Computed values

Crystal  Space group  System  Functional  Result
Sc$_{8}$BiS$_{4}$  I4/m, No. 87  -  r2SCAN+rVV10  density 4.31 g/cc; energy relative to competing phases 119 meV atom⁻¹; cohesive energy per atom 5.11 eV per atom; density of states at the Fermi level 0.48 per eV per atom
Mg2Ti3O8  P63mc  -  r2SCANh  magnetic moment 0.00 Bohr magnetons per atom
Bi$_{5}$MnZr$_{8}$Hf$_{2}$  I422, No. 97  -  r2SCAN  magnetic moment 0.00 Bohr magnetons per atom
Al$_{4}$Hf$_{3}$C$_{6}$  R-3m, No. 166  -  r2SCAN  density 7.69 g/cc; energy relative to competing phases 20 meV atom⁻¹; cohesive energy per atom 6.73 eV per atom; density of states at the Fermi level 0.14 per eV per atom
Cs2ZnSnTe4  I-42m  (110) surface  r2SCAN  IP 3.13 eV
Ti7WCo16Ge8  Fm-3m  -  r2SCAN  modulus of rigidity 99 GPa; Young's modulus 255 GPa
Co$_{4}$SrO$_{8}$  R-3m, No. 166  -  r2SCAN  density 4.75 g/cc; energy relative to competing phases 8 meV atom⁻¹; cohesive energy per atom 4.93 eV per atom
Pt$_{2}$PdTa  Pmmn, No. 59  -  r2SCAN  cell volume per atom 15.4 A^3/atom
Mn$_{4}$LaSi$_{2}$  Cmmm, No. 65  -  r2SCAN  modulus of rigidity 66 GPa; Young's modulus 155 GPa
Sr3OTe2  C2/c  -  r2SCAN  density 4.60 g/cc; energy relative to competing phases 45 meV atom⁻¹; cohesive energy per atom 4.44 eV per atom
Ga$_{4}$C$_{3}$  R-3m, No. 166  nonmagnetic calculation  r2SCAN  cell volume per atom 12.3 A^3/atom
GeNbSe$_{6}$  P-1, No. 2  -  r2SCAN+rVV10  magnetic moment 0.00 Bohr magnetons per atom
BaAgSn3  I4mm  -  r2SCAN+rVV10  calculated E$_{g}$ 0.00 eV
Ca3AlN3  P21/c  -  an estimate of Eu²⁺'s light (r2SCAN+U ΔSCF and a learned potential's force constants, scaled to measurement)  estimated Eu²⁺ 5d–4f emission energy 1.30 eV
NaCl-type tin antimonide  -  -  a learned potential, on slabs that it relaxed and DFT didn't  area-weighted surface energy of the Wulff shape (MLIP-relaxed slabs, no DFT relaxation) 0.561 J/m^2; surface area share of the dominant form in the equilibrium morphology (slabs relaxed by ML potential, not DFT) 61 %; flatness of the equilibrium crystal shape from slabs relaxed with a machine-learning potential rather than DFT 1; equilibrium morphology elongation (slabs optimised with an ML potential, not with DFT) 1; sphericity Ψ of the Wulff construction from slabs optimized with a machine-learned interatomic potential and not with DFT 0.92
calcium pentafluoroaluminate (CaAlF$_{5}$)  P2$_{1}$/c, No. 14  -  r2SCAN  electronic part of the relative permittivity at the r²SCAN level 1.97
BaK$_{2}$O$_{2}$  P-3m1, No. 164  -  r2SCAN  cell volume per atom 21.2 A^3/atom
Ra2AgScO4  P4/mmm  -  r2SCAN  density 7.51 g/cc; energy relative to competing phases -34 meV atom⁻¹; cohesive energy per atom 5.26 eV per atom
ZnNi$_{2}$Sr  Pmma, No. 51  -  r2SCAN  enthalpy of formation -0.15 eV per atom
vacancy-ordered double perovskite cesium hafnium bromide  Fm-3m, No. 225  -  r2SCAN  calculated E$_{g}$ 3.68 eV
NbCo$_{2}$Se$_{2}$  Pnma, No. 62  -  r2SCAN+rVV10  cell volume per atom 17.2 A^3/atom
W$_{7}$Zr$_{24}$CuN$_{48}$  Cm, No. 8  -  r2SCAN  B$_{0}$ 190 GPa
SnCdCu$_{2}$Te$_{4}$  I-42m, No. 121  point defect $\mathrm{C_{i}}$  the study of a defect (r2SCAN+rVV10, against HSE06's band edges)  defect formation energy E$_{f}$ (E$_{F}$ at midgap, most favorable chemical potentials) 4.58 eV; midgap interstitial formation energy E$_{form}$ relative to the elemental phase 4.58 eV
(101) Zr$_{3}$Y$_{2}$Ge$_{4}$ surface  Pnma, No. 62  -  LDA  E$_{vac}$ − E$_{F}$ 3.84 eV